Calculated properties

| crystal | space group | functional | average Mg Bader charge [e] | average I Bader charge [e] | average Cl Bader charge [e] |
|---|---|---|---|---|---|
| Mg2ICl3 | P-3m1 | r2SCAN+rVV10 | 1.73 | -0.78 | -0.89 |